According to PBEsol, the polar Pca2₁ phase of HfO₂ with 3.12 cat.% Ca and 3.12 cat.% W (at zero stress, one Hf₃₀CaWO₆₄ SQS realization, spatially uniform switching, roles of polar and spacer layers exchanged) (remark: the same calculation in r2SCAN+rVV10 missed its lab check; another path to the same state is lower; real films switch at far lower fields) has an intrinsic Ec from the steepest slope of the path (forward) of 12.7 MV/cm and a theoretical intrinsic coercivity from the steepest slope of the polarization-reversal path, backward of 12.8 MV/cm.

According to optB88-vdW//rev-vdW-DF2, CH3 adsorbed on Al-terminated RuAl(100) precovered with 2.5 Me-amd per nm² (1.61 nm² cell, Me-amd: N,N'-dimethylacetamidinate) (remark: the same calculation in rev-vdW-DF2 missed its lab check on clean surfaces; the clean surface's cell may differ in width) has a ΔΔE_ads vs. clean surface (positive = weaker binding) of -0.07 eV.

At the r2SCAN level, La on V's site in V2AlC (space group P63/mmc) shows a La magnetic moment of 0.06 μB, a V_rel of 23.0 Å3, a closest La-C contact of 2.45 angstrom, a closest La-Al contact of 2.80 angstrom and a closest La-V contact of 3.02 angstrom.

According to rev-vdW-DF2, the band of the bend of OH bonded to Si (mixed with the Si-O stretch of OH bonded to Si; motion of the slab's own bonds; the lower in wavenumber of 2 such; one mode per cell) at the reacting site before the step O-SiMe3* + Si2Cl6 → O-Si(SiCl3)Cl2* + SiMe3Cl (earlier: SiMe3(NMe2) binds at O-H and loses NMe2 as HNMe2; SiCl3 = trichlorosilyl) on α-cristobalite SiO2(101) with 4.9 single silanols per nm² (1.6 nm² cell) (remark: such values missed their lab check in r2SCAN+rVV10) has a vibrational frequency in the harmonic approximation of 865 cm⁻¹.

According to r2SCAN+rVV10, the reaction Si-O + HBr → Si-Br + H-O of one molecule with one Si-O bond in amorphous SiO_x (x = 1.75) in a supercell of composition Si₄₀O₇₀ (for one representative 1.62 Å Si–O bond, attacked Si coordinated by 4 O, leaving O by 2 Si, Si–O–Si angle 127°) (remark: barely checked against measurements; the glass is a bond-switching model; probably about 0.2 eV too low, to judge by coupled cluster on molecules; the attacked bond doesn't fully break) has a transition-state energy relative to the gas-phase molecule and pristine glass of 1.63 eV and an energy barrier relative to the most stable pre-reaction complex at the bond of 1.78 eV.

According to r2SCAN+rVV10, the reaction O-H* + Sn(NMe2)4 → O-Sn(NMe2)3* + HNMe2 (first ligand exchange) on hydroxylated β-Ga2O3(010), with 5.8 terminal OH and 5.8 bridging OH per nm² (1.37 nm² cell) has a saddle-point distance R(H···N) of the bond formed in the reaction of 1.31 angstrom, a saddle-point distance R(Sn···O) of the bond formed in the reaction of 2.40 angstrom, a saddle-point distance R(O···H) of the bond broken in the reaction of 1.20 angstrom, a saddle-point distance R(Sn···N) of the bond broken in the reaction of 2.15 angstrom and a lower bound on the imaginary frequency of the transition state of 971 cm⁻¹.

At the r2SCAN+rVV10 level, the band of the bend of CH bonded to two C (the 3rd highest in wavenumber of 9 such; 2 modes per cell) at the reacting site after the step O-H* + SiPh(OMe)3 → O-SiPh(OMe)2* + MeOH on surface-hydroxylated α-Al₂O₃(0001) with bridge-bonded OH at an areal density of 15.3 nm⁻² (cell covering 1.4 square nanometres) (remark: such values missed their lab check in r2SCAN+rVV10; the product may have lower forms) shows an intensity-weighted mean harmonic frequency of 1202 cm⁻¹ and a harmonic wavenumber with deuterium substituted for hydrogen of 881 cm⁻¹.

At the optB88-vdW//rev-vdW-DF2 level, Al(CH₃)₃ adsorbed on Rh(111) already carrying 11.9 Al adatoms per square nanometre (1.01 nm² of surface per periodic cell) (remark: the same calculation in rev-vdW-DF2 missed its lab check on clean surfaces; an adsorbed state may be short-lived; the search may have missed a lower arrangement of the layer; it binds differently on the clean surface) shows a ΔΔE_ads vs. clean surface (positive = weaker binding) of 1.49 eV.

At the LDA level, perovskite SrZrO3 with 1 Zr vacancy and 2 O vacancies in 8 formula units (lowest arrangement found, stress-free, space group P1, pseudocubic axes a ≤ b ≤ c, single domain at 0 K and fixed strain) (remark: the same calculation in r2SCAN+rVV10 missed its lab check; the perovskite cell is partly reconstructed) shows an average static dielectric constant of 19.7, a static dielectric constant along a of 16.5, a static εr along b of 20.5 and a total (ionic + electronic) dielectric constant in the c direction of 22.2.

According to LDA, wurtzite AlN:O with 6.25% anion-site substitution and 2.08% of cation sites vacant for charge compensation ((0001) film at +2% biaxial strain, Al47N45O3 cell, uniform polarization reversal through the layered hexagonal structure) (remark: not checked against measurements) has a barrier height for polarization switching of 228.4 meV per formula unit and an energy difference between the reversed and initial states at fixed dopant positions of 0.0 meV per formula unit.

At the HSE06 + one-dimensional multiphonon theory level, a substitutional Sn impurity at the Hf site (SnHf) in hafnon (hafnium silicate) (total spin moment of 1 μB in the +1 charge state and 0 μB in the 0 charge state) (remark: from an extrapolated curve; such values missed their lab check badly, and real capture can be far faster) shows a direct nonradiative multiphonon hole capture cross section at T = 300 K, initial charge state 0 of 1.3e-18 cm², a direct nonradiative multiphonon hole capture cross section at T = 150 K, initial charge state 0 of 1.2e-21 cm², a direct nonradiative multiphonon hole capture cross section at T = 450 K, initial charge state 0 of 2e-17 cm², a hole trapping coefficient at 300 K via direct multiphonon emission, trap charge state 0 prior to capture of 7.7e-12 cm³/s and an activation energy of the hole capture cross section near 300 K for charge state 0 of 0.21 eV.

At the HSE06 level, W on Hf's site next to a vacancy of O in HfZrO4 (space group Pc) (polar orthorhombic phase, Hf and Zr in alternate (001) planes, charge 0, spin 1, on the O site with 2 Hf and 2 Zr at a mean 2.19 Å, about C1 symmetry, nucleus: Zr with 6 O at 2.07 to 2.21 Å, 3.33 Å from the atom with the most spin) (remark: hardly checked against measurements for such a metal; the isotropic part is numerically unsure by about 3 MHz; the isotropic part lacks core polarization) shows a ⁹¹Zr Fermi contact term A_iso of 14.6 MHz.

According to PBEsol, polar orthorhombic (Pca21) ZrO2 ((101) film at +2% biaxial strain, uniform polarization reversal with the polar and spacer layers swapping roles) (remark: the same calculation in r2SCAN+rVV10 missed its lab check; real films switch at far lower fields) has an intrinsic Ec from the steepest slope of the path (forward) of 7.4 MV/cm and a theoretical intrinsic coercivity from the steepest slope of the polarization-reversal path, backward of 7.3 MV/cm.

At the binary-encounter-Bethe (BEB) theory on G0W0 levels//ωB97X-D3(BJ) level, gaseous CoClBr (name: bromochlorocobalt) (remark: not checked against measurements) shows a peak electron-impact TICS of 10.4 Å² and an electron kinetic energy at the ionisation cross-section peak (E_peak) of 74 eV.

At the DD-PBE0 on HSE06 geometries level, the complex formed by a vacancy on the N sublattice and a substitutional Zn impurity at the Ga site (VN–ZnGa) in gallium nitride (charge +1, spin 1/2, about Cs symmetry, nucleus: Ga with 4 N at 1.93 to 1.99 Å, 6.24 Å from the atom with the most spin) (remark: this charge is never the stable one; rough, as it's sensitive to the k-mesh; the isotropic part lacks core polarization) shows a ⁶⁹Ga isotropic hyperfine coupling of 25.0 MHz and an axial hyperfine coupling constant b of ⁶⁹Ga (with A∥ = a + 2b) of 1.18 MHz.

At the rev-vdW-DF2 level, the NH₃* → NH₂* + H* step on ruthenium(101̄5) carrying 1.2 preadsorbed 1,3-cyclohexadiene (chd) molecules per nm² (1.69 nm² cell, chd: 1,3-cyclohexadiene) (remark: this method missed its lab check on clean surfaces' barriers; the clean surface's cell may differ in width) shows a difference in gas-referenced transition-state energy between the covered and clean surfaces (covered − clean) of 0.34 eV.

At the LDA level, rock salt GaN with Li on 8.33% of the cation sites and Hf on 16.7% of the cation sites (stress-free, one quasi-random Ga36Hf8Li4N48 cell) (remark: not checked against measurements) shows an a lattice parameter of 4.266 angstrom.

At the PBEsol on HSE06 geometries level, the complex formed by a vacancy on the Ga sublattice and a substitutional S impurity at the As site (VGa–SAs) in gallium arsenide (charge -1, spin 1/2, about Cs symmetry, nucleus: Ga with 4 As at 2.44 to 2.47 Å, 2.44 Å from the atom with the most spin, mean of 2 alike) shows a Voronoi spin population of the atom of 0.009 electrons.

At the TASK on r2SCAN geometries level, P42/mnm SnO₂ with [I_O] = 1.7×10²¹ cm⁻³ (3.12% of O sites) (periodic charge-neutral dopants, lattice of the undoped crystal from r2SCAN, site point group m, no spin-orbit coupling) (remark: the same calculation in HSE06 missed its lab check; the host is distorted throughout the cell; another form is close in energy, and other methods may prefer it) shows an electron effective mass from the plasma frequency of 0.497 m₀ and a bare plasma frequency ωp of 2.19 eV.

At the RPBE level, an Ag adatom on Al(100) (remark: the same calculation in r2SCAN+rVV10 missed its lab check on metal adatoms) shows an adsorption energy referenced to the isolated gas-phase atom (negative if bound) of -2.167 eV.

At the HSE06 level, the complex formed by a substitutional Sc impurity at the Si site and a substitutional F impurity at the C site (ScSi–FC) in 4H-silicon carbide (4H polytype, charge -1, spin 1/2, on the hexagonal site of Si and the quasi-cubic site of C, about Cs symmetry, nucleus: F with 1 Si at 1.61 Å and 1 Sc at 2.02 Å, part of the defect, 2.02 Å from the atom with the most spin) (remark: in a test radical the isotropic part was over 25% off the all-electron value) shows an isotropic part of the fluorine-19 hyperfine coupling of 49.0 MHz and a ¹⁹F dipolar hyperfine coupling T (A∥ = A_iso + 2T) of 52.9 MHz.

At the HSE06 ΔSCF on r2SCAN geometries level, N on C's site next to Sn on C's site in C (space group Fd-3m) (charge -1, atom: C with 3 C at 1.48 to 1.54 Å and 1 Sn at 2.32 Å, 2.2 Å from the defect) (remark: such values missed their lab check; one k-point can split like atoms by about 0.3 eV) shows a C 1s XPS chemical shift relative to the defect-free host of -3.86 eV.

According to rev-vdW-DF2, Al(N(CH₃)₂)2(a) + ZrF₄(a) → Al(N(CH₃)₂)2F(a) + ZrF₃(a) on Al-terminated D023-ZrAl₃ (110) has a length of the breaking Zr-F bond in the transition state of 2.49 angstrom, a d(Al–F) at the transition state for the incipient bond of 2.29 angstrom, a magnitude of the imaginary frequency at the transition state in the rigid-slab approximation of 159 cm⁻¹, a net atomic Bader charges summed over the adsorbate in the transition state of -1.89 e and a zero-point energy contribution to the forward activation barrier of -0.01 eV.

At the r2SCAN level, B_Ge at a Ge dangling-bond site backed by three Ge atoms near the Ge(001)/Al₂O₃ interface (in the germanium layer, 0.5 Å away from interface 2 with Al₂O₃, bottom (001) face) (remark: one site in one model; not checked against measurements) shows a passivation reaction energy (negative if exothermic) exchanging atoms with α-rhombohedral B and Ge (Fermi level at mid-gap of Ge) of 1.21 eV.